According to PBEsol (partly with r2SCAN force constants) + T-matrix and Boltzmann transport, Zr_B in boron nitride (BN) [F4̄3m, cubic] (charge 0, 1 unpaired e⁻, defect conc. 1E20/cm³) (remark: the same calculation in r2SCAN missed its lab check; leaves out scattering by the defect's spin or reorientation; from a small supercell, whose images affect the defect strongly; the force constants are rough; sensitive to a small gap between the defect's levels) has a κ_lat at 300 K with the defects modeled as pure mass disorder of 349 W m⁻¹ K⁻¹ and a lattice thermal conductivity κL at 300 K including only the force-constant perturbation of the defect of 296 W m⁻¹ K⁻¹.

According to r2SCAN meta-GGA, Y diffusing by the vacancy mechanism in RuTi [Pm3̄m, cubic] (starting from Y_Ru + V_Ru, lowest-energy pair with Y moved to the Ti site) (remark: a structure wasn't relaxed in its final electronic state) has a Bader atomic charge of yttrium in the transition-state configuration of 1.36 e, a μ(Y) at the transition state of 0.09 μB, a V_rel (saddle point) of 15.8 Å³, a d_min(Y-Ru) at the TS of 2.52 Å and a d_min(Y-Ti) at the TS of 2.81 Å.

According to LAK on r2SCAN geometries, an O atom (bonded to 1 Ga and 2 Zn; 2.22 Å from the defect) at interstitial H (charge +1; as a hydroxyl; nearest metals Zn at 2.5 Å, Ga at 2.5 Å, Zn at 2.6 Å, Zn at 2.9 Å and Zn at 3.1 Å) in amorphous Ga-Zn oxide (Ga:Zn = 1:2) (remark: such values missed their lab check; a learned potential made the glass) has a C_Q(¹⁷O) of -3.95 MHz.

At the r2SCAN+rVV10 on r2SCAN geometries level, cleavage through a sheet of Pt on Mo sites in the (100) plane of Mo [Im-3m] (2.52 Pt per nm² or 1 per 4 primitive cells of the plane, neutral cell, cut between atomic planes 1.58 Å apart) (remark: not checked against measurements; r2SCAN probably overstates the clean faces' magnetism) shows a change in the work of rigid separation from the pure host value, per platinum atom of -2.21 eV, an ideal cleavage strength (rigid separation, estimated at the opening where the r2SCAN stress peaks) of 39.5 GPa and a peak traction change Δσ_max/σ_max,0 relative to the pure crystal (estimated at the r²SCAN peak opening) of -11.4 %.

According to HSE06 ΔSCF on r2SCAN+rVV10 geometries, an O atom (in H3OSi; bonded to H and Si, and to Hf of the surface) of the adsorbed product of the step O-SiH2(NHtBu)* + H2O → O-SiH2(OH)* + tBuNH2 (earlier: SiH2(NHtBu)2 binds at O-H and loses NHtBu as tBuNH2) on OH-terminated m-HfO₂(1̄11) (terminal OH: 2.3 nm⁻², bridging OH: 2.3 nm⁻²) (coverage = 0.76/nm2) (remark: its lab check passed, but had no case like this; the product may have lower forms) has a BE(O 1s) relative to E_vac of the surface prior to adsorption (single-line experimental calibration) of 537.91 eV and an oxygen 1s core-electron binding energy shift (ΔCEBE) from the same level in the substrate of 2.71 eV.

At the RPBE//rev-vdW-DF2 level, Hf(cyclo[CCHCHCHCH])Cl adsorbed on Hf/N-terminated HfN(100) (remark: the same calculation in rev-vdW-DF2 missed its lab check) shows an E_form using solid Hf and CH₄, HCl and H₂ gases as references of 3.86 eV.

According to rev-vdW-DF2, the band of the bend of OH bonded to Ga and In (the highest in wavenumber of 4 such; one mode per cell) at the reacting site after the step O-H* + O-WF5* → (O)2WF4* + HF (earlier: WF6 binds at O-H and loses F as HF) on amorphous InGaZnO₄ slab bearing 6.9 OH per square nanometer of surface (cell area 1.2 nm²) (remark: not checked against measurements; one small patch, and a learned potential made the glass; the product may have lower forms) has an out-of-plane IR intensity per cell of 3.8 km/mol.

At the r2SCAN with semicore states level, an O atom (bonded to 4 In at 2.11 to 2.26 Å) (the lower in coupling of 2 such) in amorphous form of In₂O₃ (sample 6, generated by quenching, no defect introduced) (remark: such values missed their lab check; a learned potential made the glass) shows a C_Q(¹⁷O) of -1.82 MHz.

According to transition-state theory on PBEsol with r2SCAN+rVV10's prefactor, a stepped Cu(100) surface with a single Cr adatom at a close-packed step (remark: the same calculation in r2SCAN+rVV10 missed its lab check on barriers) has a periphery-diffusion hopping rate per path along the foot of the step at 25 °C of 5.2e+07 s⁻¹, a periphery-diffusion hopping rate per path along the foot of the step at 100 °C of 4.7e+08 s⁻¹, a periphery-diffusion hopping rate per path along the foot of the step at 250 °C of 5.8e+09 s⁻¹ and a periphery-diffusion hopping rate per path along the foot of the step at 400 °C of 2.3e+10 s⁻¹.

According to r2SCAN ΔSCF on r2SCAN+rVV10 geometries, an N atom (in C2H6N; bonded to 2 C, and to Ti of the surface) of reacted Hf(NMe2)4 (split into C6H18HfN3 (on O and Ti) and C2H6N (on Ti)) on clean rutile TiO₂(110) (coverage = 0.87/nm2) (remark: its lab check passed, but had no case like this; other products may be lower) has a BE(N 1s) relative to E_vac of the surface prior to adsorption (single-line experimental calibration) of 403.69 eV.

At the HSE06 hybrid DFT level, P on Si's site near the interface of SiO2 on Si(001) (model 3) (at a depth of 1.5 Å in amorphous SiO₂ from interface 2, 4-fold coordinated by O) (remark: one site in one model) shows a net magnetic moment (spin only) in charge state 0 of 1 μB, a d_min of the P atom (bond to O, q = 0) of 1.607 Å, an IAO charge of the P atom, charge state 0 of 1.35 e and a maximum Hirshfeld spin moment on a single atom (Si), charge state 0 of 0.48 μB.

According to HSE06 ΔSCF on r2SCAN+rVV10 geometries, a surface O atom (bonded to 2 H and Al; donating an H bond to Cl, donating an H bond to O; level with the adsorbate-free surface's top heavy atom) beside intact adsorbed AlCl3 on AlN(101̄0) with one OH adsorbed at each top-layer Al site and one H at each top-layer N site (coverage = 1.08/nm2) (remark: its lab check passed, but had no case like this; the surface is metastable, as it has a lower form; a bond of the surface opens) has a BE(O 1s) relative to E_vac of the surface prior to adsorption (single-line experimental calibration) of 538.78 eV.

At the optB88-vdW on rev-vdW-DF2 geometries level, an ordered monolayer of the phosphonic acid C10H6F17O3P (R-PO(OH)2 → RPO3H* + H*, R = 1H,1H,2H,2H-perfluorodecyl, H* on a surface anion) on adsorbate-free hexagonal-phase La₂O₃(0001) (areal density 2.99 nm⁻², 2-molecule supercell) (remark: this kind of calculation missed its lab check; such changes were mostly too negative; protons moved, so the layer isn't quite the equation's product; includes a rearrangement of the surface) shows a work function change upon coating (vacuum level shift, no band bending) of 1.21 eV.

According to r2SCAN meta-GGA, an additional titanium atom in the amorphous HfSiO₄ matrix (EF at midgap) (remark: not checked against measurements; a learned potential made the glass) has an energetically favoured charge state of 3 e.

According to HSE06 hybrid DFT, Sn_Si–Fᵢ in alpha-quartz silica (charge-state-specific ground-state geometry) (remark: not checked against measurements) has a relaxation volume at charge -1, Fermi level at the top of the valence band of 40.2 Å³, a relaxation volume (charge state -1, electron reservoir at the CBM) of 23.4 Å³, a biaxial strain coefficient of the formation energy ((001) plane, tensile strain positive) in charge state -1, Fermi energy at the valence-band maximum of -199 meV/%, a strain sensitivity of the defect formation energy under [100] uniaxial tensile stress, signed minimum over orientations (q = -1, Fermi level at VBM) of -133 meV/% and a maximum strain derivative of the defect formation energy over orientations, uniaxial tension along [100], charge state -1, Fermi level at the VBM of -74 meV/%.

According to RPBE, boundary diffusion of Mo in hcp Ru along the (112̄4)[11̄00] symmetric tilt boundary (remark: the same calculation in r2SCAN missed its lab check) has an excess energy of Mo on a substitutional site over the most favorable Mo configuration there of 0.00 eV, a ΔE(Mo_Ru–V_Ru) vs. the lowest-energy Mo configuration there of 0.99 eV and an excess energy of interstitial or interstitialcy Mo over the most favorable Mo state there of 1.19 eV.

According to r2SCAN meta-GGA, one additional F atom incorporated in an amorphous Ta₅₀Si₂₀N₃₀ matrix (single configuration, highest saddle point along the easiest infinite (percolating) pathway, Ta/Ta/N neighbours at 2.02/2.27/2.36 Å, no zero-point correction) (remark: not checked against measurements; for H in metallic glasses such barriers are mostly above the measured ones; a learned potential made the glass) has an overall activation barrier per atom for permeation from F₂ in the gas phase of -0.63 eV.

According to HSE06 + transition-state theory with a kT/h prefactor, an O vacancy in the near-interface region of SiO₂ on strained Si₀.₇₅Ge₀.₂₅(110) (matched to Si) (0.1 Å into the Si0.75Ge0.25 from interface 1, total charge 0, reaction: Si-Si + H2 → Si-H + H-Si) (remark: one path at one site in one model; not checked against measurements) has a common logarithm of the forward rate coefficient in s⁻¹, with zero-point correction, at 125 °C of -15.7, a common logarithm of the forward rate coefficient in s⁻¹, with zero-point correction, at 400 °C of -3.8, a log10 kr (s⁻¹, ZPE-corrected, T = 125 °C) of -18.0 and a log10 kr (s⁻¹, ZPE-corrected, T = 400 °C) of -5.1.

At the HSE06 hybrid DFT level, Ca_Ga–In_Ga in β-gallium oxide (charge 0, spin 1/2, on the Ga site with 6 O at a mean 2.00 Å and the Ga site with 6 O at a mean 2.00 Å, about C1 symmetry, nucleus: O with 3 Ga at 1.86 to 1.95 Å, 2.76 Å from the atom with the most spin) shows a smallest-magnitude principal value of the ¹⁷O hyperfine tensor of -0.61 MHz, an oxygen-17 hyperfine interaction tensor eigenvalue with the middle absolute value of -0.90 MHz, a largest-magnitude principal value of the ¹⁷O hyperfine tensor of -23.0 MHz and a core correction A1c to the ¹⁷O Fermi-contact hyperfine coupling of 5.92 MHz.

At the PBEsol ΔSCF on HSE06 geometries level, a Ge atom (bonded to 4 O at 1.72 to 1.74 Å; 4.9 Å into the amorphous GeO2 from the interface) in a stack of GeO₂ on (001)-oriented Ge (remark: atoms' shifts narrowly missed their lab check; one small model of the interface; includes this model's interface dipole) shows a Ge 2p core-level shift with respect to the mean binding energy in the germanium interior of 1.99 eV, a Ge 2p XPS shift (initial-state part, referenced to the average peak position inside the Ge) of 0.05 eV and a total minus initial-state Ge 2p core-level shift (both relative to the mean line inside the Ge) of 1.94 eV.

At the r2SCAN+rVV10 on rescaled rev-vdW-DF2 geometries level, substitutional S at a top-layer Sc site of the Sc-terminated ScSi(010) surface (in the c < a < b setting, S leaves the lattice site during relaxation) (remark: the same calculation in rev-vdW-DF2 missed its lab check on pure metals; metastable, as the impurity lies over 1 eV lower away from the site) shows a S_Sc defect formation energy with chemical potentials from gas-phase H₂S minus H₂ for S and the elemental solid for Sc of 1.22 eV and an energy of the impurity at this site relative to the same kind of site 4.8 Å deep (negative means more stable here) of -1.24 eV.

At the HSE06-D3(BJ)//r2SCAN+rVV10 level, the ligand transfer F* + TiCl4 → Cl* + TiFCl3, which hands Cl to a top Al atom (originally bonded to 3 O and 3 F; already with 2 Cl in place of as many F) on surface-fluorinated α-Al₂O₃(0001), 15.3 F nm⁻² (1.37 nm² surface cell) (remark: r2SCAN+rVV10 missed its lab check on barriers; a higher saddle may lie on the way; a lower path may exist; a surface atom is also pulled from its site; the saddle may be that of another motion) shows a reaction barrier with respect to the adsorbed reactant of 2.12 eV, a transition state energy with respect to the separated reactants of 1.59 eV and an ETS − E_intermediate for the reverse step of 0.71 eV.

At the ωB97M-V/SMD//B3LYP-D4 level, H₂O₂ oxidation of the Si–H bond of the Si model cluster Si(SiH₃)₂(OH)–H in water (multistep oxidation in 1 M etchant with 3 extra explicit solvent waters) (remark: this method missed its lab check) shows a ΔG(separated reactants → intermediate adduct) at 25 °C of 76.2 kJ/mol and a free energy of the second transition state (H–O bond forming, Si–H and O–O bonds breaking, hydrogen transfer) with respect to the isolated reactants at 25 °C of 126.8 kJ/mol.

At the RPBE//rev-vdW-DF2 level, the reaction Rh(MeCp)(chd)* → Rh(MeCp)* + chd* on Rh(211) precovered with 7.9 O per nm² (1.78 nm² cell, chd: 1,3-cyclohexadiene) (remark: the layer rearranges into a higher form than its reference, and a lower one may exist; an adsorbate's ring lies on the surface, and has nearly left its metal; the barrier may be too high, as the path starts above the reactants' lowest state; the surface itself rearranges; the reactant is unbound in this method, so this means little) shows a forward activation barrier from the adsorbed reactant of 1.32 eV.

At the r2SCAN meta-GGA level, an ordered alloy with Ag on 1 of 16 W sites in W [Im-3m] (neutral W15Ag cell of symmetry Pm-3m, in tension along [100], other stresses relaxed) shows a transverse strain perpendicular to the loading direction and to [010] at 15% tensile strain of -4.9 %, a transverse strain perpendicular to the loading direction and to [010] at 16.3% tensile strain of -5.4 %, a transverse strain perpendicular to the loading direction and to [010] at 17.5% tensile strain of -5.8 %, a transverse strain perpendicular to the loading direction and to [010] at 18.1% tensile strain of -6.1 %, a transverse strain perpendicular to the loading direction and to [010] at 18.8% tensile strain of -6.5 % and a transverse strain perpendicular to the loading direction and to [010] at 20% tensile strain of -7.1 %.

According to PBEsol at r2SCAN's lattice, interstitial F next to interstitial F in wurtzite GaN [P63mc] (charge -2, Cs symmetry) has a length of the shortest F–Ga bond at the defect center in a supercell of 72 lattice sites with single-k-point sampling of 1.927 Å and a bond length r(F–Ga) (2nd shortest at the defect centre, 72-site simulation cell, one k-point) of 1.935 Å.

According to rev-vdW-DF2 on r2SCAN+rVV10 geometries, the reaction C-C + HBr → C-Br + H-C of one molecule with one C-C bond in a-C:H with 36 at.% H (modeled as C₉₆H₅₄) (lowest-lying among such bonds considered) (remark: the same calculation in r2SCAN+rVV10 missed its lab check on reaction energies; the glass is a bond-switching model; the search may have missed a lower form) has a reaction energy relative to the gas-phase molecule and the pristine glass (negative = exothermic) of -0.96 eV.

According to HSE06 hybrid DFT, Ag_Y in YAG garnet (Δμi = 0 for all elements, relative to the elemental phases) (remark: a hybrid suits this metal reservoir poorly; not checked against measurements) has an energy of formation for net charge -2 with the electron chemical potential at the VBM of 16.18 eV.

According to ωB97M-V/SMD//B3LYP-D4, the first transition state in the aqueous oxidation of the Si-Si bond of SiF3-SiH2SiH3 (a cluster model of silicon) by H2O2 (3 further explicit waters, etchant at 1 mol/L, multistep oxidation; at this point: Si-O forms) has a Si(central)–Si(leaving) Wiberg index of 0.91, a partial charge on the central Si from IAO population analysis of 1.65 e, an IAO charge on the leaving Si of 0.14 e and a Wiberg bond index of the forming Si–O bond of 0.23.

According to ωB97X-D3(BJ), the reactant complex of the gas-phase silylation Co(tmeda)Cl2 + SiHCl3 → Co(SiCl3)(tmeda)Cl + HCl (quartet; tmeda: tetramethylethylenediamine) has a ΔS(298 K, 1 bar) relative to separated reactants of -164.9 J/(mol K), a sum of Hirshfeld charges on the atoms of the first reactant of 0.01 e and a total spin population on the atoms of the first reactant of 3.00.

At the rev-vdW-DF2 on r2SCAN+rVV10 geometries level, the reaction Al-O + H2 → Al-H + H-O of one molecule with one Al-O bond in amorphous Al3O3N (at one 1.76 Å bond picked as typical, with the attacked Al bonded to 2 O and 2 N, and the leaving O to 3 Al at angles of 93° and 137° to the bond) (remark: not checked against measurements; a learned potential made the glass; the search is unsure in glasses with a metal) shows a ΔE(free molecule + empty glass → pre-reaction complex) of 0.65 eV.

According to transition-state theory on r2SCAN on r2SCAN+rVV10 geometries, one Kr atom in amorphous MgSiO₃ network (remark: not checked against measurements; a learned potential made the glass; uncertain by an order of magnitude or more; a real film may be far more permeable; in some cells a lower path may be missing, or counted from a lower form of the glass, or one of the path's saddles is unconfirmed, so the barrier may be too low) has a log10 P (P in mol m⁻¹ s⁻¹ Pa⁻¹, dilute gas, 25 °C, median of 5 cells) of -91.2, a log10 P (P in mol m⁻¹ s⁻¹ Pa⁻¹, dilute gas, 200 °C, median of 5 cells) of -62.9, a log10 P (P in mol m⁻¹ s⁻¹ Pa⁻¹, dilute gas, 400 °C, median of 5 cells) of -48.5 and a log10 P (P in mol m⁻¹ s⁻¹ Pa⁻¹, dilute gas, 900 °C, median of 5 cells) of -34.0.